scalar-relativistic LDA predicts that an isolated pair of neutral O and Kr atoms (lowest electronic state found, relative to the separate atoms) (remark: not checked against measurements) has an interatomic potential energy U(r) at r = 0.45 Å of 820.2 eV, an interatomic potential energy U(r) at r = 0.5 Å of 607.7 eV, an interatomic potential energy U(r) at r = 0.6 Å of 353.1 eV, an interatomic potential energy U(r) at r = 0.7 Å of 211.0 eV, an interatomic potential energy U(r) at r = 0.8 Å of 123.9 eV and an interatomic potential energy U(r) at r = 0.9 Å of 71.41 eV.

scalar-relativistic r2SCAN gives an isolated pair of neutral H and B atoms (lowest electronic state found, relative to the separate atoms) (remark: not checked against measurements) an interatomic potential energy U(r) at r = 0.6 Å of 11.25 eV, an interatomic potential energy U(r) at r = 0.7 Å of 4.608 eV, an interatomic potential energy U(r) at r = 0.8 Å of 0.759 eV, an interatomic potential energy U(r) at r = 0.9 Å of -1.435 eV and an interatomic potential energy U(r) at r = 1 Å of -2.631 eV.

scalar-relativistic CCSD(T) predicts that the Lu + Os system (two neutral atoms in free space) (state: lowest found, energy reference: free atoms) (remark: not checked against measurements; lacks spin-orbit coupling, which matters here) has an interatomic potential energy U(r) at r = 1.1 Å of 155.5 eV, an interatomic potential energy U(r) at r = 1.2 Å of 93.04 eV, an interatomic potential energy U(r) at r = 1.3 Å of 55.10 eV, an interatomic potential energy U(r) at r = 1.4 Å of 31.76 eV, an interatomic potential energy U(r) at r = 1.5 Å of 17.43 eV and an interatomic potential energy U(r) at r = 1.6 Å of 8.750 eV.

scalar-relativistic PBE0 predicts that the Kr + Tc system (two neutral atoms in free space) (state: lowest found, energy reference: free atoms) (remark: not checked against measurements) has an interatomic potential energy U(r) at r = 1.3 Å of 53.86 eV, an interatomic potential energy U(r) at r = 1.4 Å of 35.75 eV, an interatomic potential energy U(r) at r = 1.5 Å of 23.89 eV, an interatomic potential energy U(r) at r = 1.6 Å of 16.02 eV, an interatomic potential energy U(r) at r = 1.8 Å of 7.334 eV and an interatomic potential energy U(r) at r = 2 Å of 3.470 eV.

scalar-relativistic ωB97M-V gives the Ar + Ta system (two neutral atoms in free space) (state: lowest found, energy reference: free atoms) (remark: not checked against measurements; lacks spin-orbit coupling, which matters here) an interatomic potential energy U(r) at r = 1 Å of 143.1 eV, an interatomic potential energy U(r) at r = 1.1 Å of 94.75 eV, an interatomic potential energy U(r) at r = 1.2 Å of 63.45 eV, an interatomic potential energy U(r) at r = 1.3 Å of 42.89 eV, an interatomic potential energy U(r) at r = 1.4 Å of 29.24 eV and an interatomic potential energy U(r) at r = 1.5 Å of 19.99 eV.

scalar-relativistic ωB97M-V gives the Cr + Rh system (two neutral atoms in free space) (state: lowest found, energy reference: free atoms) (remark: not checked against measurements) an interatomic potential energy U(r) at r = 2 Å of -1.156 eV.

scalar-relativistic LDA gives an isolated pair of neutral Y and Cd atoms (lowest electronic state found, relative to the separate atoms) (remark: not checked against measurements) an interatomic potential energy U(r) at r = 0.3 Å of 11011.3 eV, an interatomic potential energy U(r) at r = 0.35 Å of 7540.6 eV, an interatomic potential energy U(r) at r = 0.4 Å of 5266.5 eV, an interatomic potential energy U(r) at r = 0.45 Å of 3717.0 eV, an interatomic potential energy U(r) at r = 0.5 Å of 2710.3 eV and an interatomic potential energy U(r) at r = 0.6 Å of 1553.2 eV.

scalar-relativistic MP2 predicts that an isolated pair of neutral Al and La atoms (lowest electronic state found, relative to the separate atoms) (remark: not checked against measurements) has an interatomic potential energy U(r) at r = 0.25 Å of 7732.9 eV, an interatomic potential energy U(r) at r = 0.3 Å of 5146.0 eV, an interatomic potential energy U(r) at r = 0.35 Å of 3519.4 eV, an interatomic potential energy U(r) at r = 0.4 Å of 2458.8 eV, an interatomic potential energy U(r) at r = 0.45 Å of 1774.3 eV and an interatomic potential energy U(r) at r = 0.5 Å of 1322.8 eV.